Q: What does r²SCAN give for AlCuYb in P-62m, No. 189?
A: The calculated density is 7.81 g/cc, the energy above the convex hull of competing phases is 0 meV atom⁻¹, the cohesive energy Ec is 3.56 eV atom⁻¹ and the density of states at the Fermi energy is 0.98 per eV per atom.

Q: What does optB86b-vdW give for LiSnN in P63mc?
A: The calculated density is 5.11 g/cc and the energy above the convex hull of competing phases is 31 meV atom⁻¹.

Q: What does GGA-PBEsol give for Li3BiBrCl5 in P1?
A: The calculated density is 3.51 g/cc.

Q: What does r²SCAN give for Pd2Li2O3 in Immm, No. 71?
A: The calculated density is 5.95 g/cc, the energy above the convex hull of competing phases is 114 meV atom⁻¹ and the cohesive energy Ec is 3.98 eV atom⁻¹.

Q: What does r²SCAN give for rocksalt InP?
A: The calculated density is 5.84 g/cc, the energy above the convex hull of competing phases is 277 meV atom⁻¹, the cohesive energy Ec is 2.99 eV atom⁻¹ and the density of states at the Fermi energy is 0.56 per eV per atom.
As measured, InP (F-43m) has a cohesive energy of 155 kcal/mol (four-coordinate structure). As measured, InP (cubic, F-43m) has a density of 4.79 g/cm³.

Task: estimate the rev-vdW-DF2 result for Au2LiBr4 in P-42m, No. 111.
Answer: calculated density 5.70 g/cc, energy above the convex hull of competing phases 123 meV atom⁻¹ and density of states at the Fermi energy 0.32 per eV per atom

Q: What does r2SCAN+rVV10 give for MgZnGeTe3 in R3m?
A: The calculated density is 5.07 g/cc, the energy above the convex hull of competing phases is 64 meV atom⁻¹ and the cohesive energy Ec is 2.99 eV atom⁻¹.

Task: estimate the r²SCAN result for CaRh6P4 in P-6m2.
Answer: calculated density 8.37 g/cc, energy above the convex hull of competing phases 41 meV atom⁻¹, cohesive energy Ec 5.31 eV atom⁻¹ and density of states at the Fermi energy 0.47 per eV per atom

Task: estimate the r2SCAN+rVV10 result for SbSCl in Pnma, No. 62.
Answer: calculated density 4.15 g/cc, energy above the convex hull of competing phases -12 meV atom⁻¹ and cohesive energy Ec 3.08 eV atom⁻¹

Q: What does r2SCAN+rVV10 give for W2LuTlO8 in P-3m1, No. 164?
A: The calculated density is 6.50 g/cc, the energy above the convex hull of competing phases is 100 meV atom⁻¹ and the cohesive energy Ec is 6.39 eV atom⁻¹.

Q: What does r2SCAN+rVV10 give for TlAuTe in P63/mmc?
A: The calculated density is 10.03 g/cc, the cohesive energy Ec is 3.08 eV atom⁻¹ and the density of states at the Fermi energy is 0.027 per eV per atom.

Q: What does r²SCAN give for ZrGe2 in Cmcm, No. 63?
A: The calculated density is 7.17 g/cc, the energy above the convex hull of competing phases is -43 meV atom⁻¹, the cohesive energy Ec is 5.11 eV atom⁻¹ and the density of states at the Fermi energy is 0.26 per eV per atom.

Q: What does r²SCAN give for Zr2InN in P63/mmc?
A: The calculated density is 7.40 g/cc, the cohesive energy Ec is 5.87 eV atom⁻¹ and the density of states at the Fermi energy is 0.404 per eV per atom.
When it is measured, the density is 7.53 g/cm³ (theoretical density from lattice parameters).

Q: What does r²SCAN give for Ag4TeSeS6 in Cm, No. 8?
A: The calculated density is 4.99 g/cc, the energy above the convex hull of competing phases is 52 meV atom⁻¹ and the cohesive energy Ec is 2.87 eV atom⁻¹.

Q: What does r²SCAN give for BeTc2Ta in Fm-3m, No. 225?
A: The calculated density is 11.52 g/cc, the energy above the convex hull of competing phases is 377 meV atom⁻¹, the cohesive energy Ec is 6.16 eV atom⁻¹ and the density of states at the Fermi energy is 0.84 per eV per atom.

Task: estimate the r²SCAN result for Ru2CaGe2 in I4/mmm, No. 139.
Answer: calculated density 7.13 g/cc, energy above the convex hull of competing phases -78 meV atom⁻¹, cohesive energy Ec 5.05 eV atom⁻¹ and density of states at the Fermi energy 0.38 per eV per atom

Q: What does r2SCAN+rVV10 give for Li2BaSnS4 in I-42m?
A: The calculated density is 3.51 g/cc and the cohesive energy Ec is 4.12 eV atom⁻¹.
As measured, Li2BaSnS4 (I-42m) has a density of 3.52 g/cm³ (tetragonal, calculated from X-ray cell).

Q: What does r²SCAN give for RhCa2H6 in Fm-3m, No. 225?
A: The calculated density is 3.38 g/cc, the energy above the convex hull of competing phases is -7 meV atom⁻¹, the cohesive energy Ec is 3.27 eV atom⁻¹ and the density of states at the Fermi energy is 0.15 per eV per atom.

Task: estimate the GGA-PBEsol result for CuS in Amm2, No. 38.
Answer: calculated density 4.89 g/cc and density of states at the Fermi energy 0.28 per eV per atom
In experiments on CuS (covellite, P63/mmc), the density is 4.7 g/cm³ (specific gravity of mineral).

Task: estimate the r2SCAN+rVV10 result for AuBaP in P213, No. 198.
Answer: calculated density 7.94 g/cc, energy above the convex hull of competing phases 59 meV atom⁻¹ and cohesive energy Ec 4.18 eV atom⁻¹

Q: What does r²SCAN give for LaZn4Ga in Cmmm?
A: The calculated density is 7.19 g/cc, the energy above the convex hull of competing phases is 62 meV atom⁻¹, the cohesive energy Ec is 2.49 eV atom⁻¹ and the density of states at the Fermi energy is 0.28 per eV per atom.

Q: What does r²SCAN give for Nb2KS4 in Pmm2, No. 25?
A: The calculated density is 3.69 g/cc, the cohesive energy Ec is 5.08 eV atom⁻¹ and the density of states at the Fermi energy is 0.371 per eV per atom.

Q: What does r²SCAN give for Ni11P4 in P1?
A: The calculated density is 7.65 g/cc, the energy above the convex hull of competing phases is 52 meV atom⁻¹, the cohesive energy Ec is 4.72 eV atom⁻¹ and the density of states at the Fermi energy is 0.55 per eV per atom.

Q: What does r2SCAN+rVV10 give for PbBaS2 in R-3m, No. 166?
A: The calculated density is 5.78 g/cc, the energy above the convex hull of competing phases is 20 meV atom⁻¹ and the cohesive energy Ec is 4.41 eV atom⁻¹.

Q: What does r²SCAN give for ScAlCO in R-3m?
A: The calculated density is 3.52 g/cc and the cohesive energy Ec is 6.28 eV atom⁻¹.

Q: What does r2SCAN+rVV10 give for GaSbO4 in P21/c, No. 14?
A: The calculated density is 6.59 g/cc, the energy above the convex hull of competing phases is -102 meV atom⁻¹ and the cohesive energy Ec is 4.74 eV atom⁻¹.
In experiments on GaSbO4 (tetragonal, P42/mnm), the density is 6.57 g/cm³.

Task: estimate the r²SCAN result for A15 AuZr3.
Answer: calculated density 9.35 g/cc, energy above the convex hull of competing phases -37 meV atom⁻¹, cohesive energy Ec 5.50 eV atom⁻¹ and density of states at the Fermi energy 0.92 per eV per atom

Task: estimate the r²SCAN result for CsAu in P63/mmc.
Answer: calculated density 6.76 g/cc, energy above the convex hull of competing phases 8 meV atom⁻¹, cohesive energy Ec 2.41 eV atom⁻¹ and density of states at the Fermi energy 0.35 per eV per atom
In experiments on CsAu (CsCl type, Pm-3m), the density is 7.065 g/cm³.

Q: What does r²SCAN give for FePbO3 in I4mm, No. 107?
A: The calculated density is 8.53 g/cc and the cohesive energy Ec is 4.54 eV atom⁻¹.

Q: What does rev-vdW-DF2 give for LiBrO3·H2O in Cm?
A: The calculated density is 2.84 g/cc.

Q: What does r²SCAN give for WAsSe in R-3m?
A: The calculated density is 9.10 g/cc, the energy above the convex hull of competing phases is 58 meV atom⁻¹ and the cohesive energy Ec is 4.74 eV atom⁻¹.

Q: What does r²SCAN give for Al5Pt3Si in C2/c, No. 15?
A: The calculated density is 8.20 g/cc, the energy above the convex hull of competing phases is 10 meV atom⁻¹, the cohesive energy Ec is 5.32 eV atom⁻¹ and the density of states at the Fermi energy is 0.36 per eV per atom.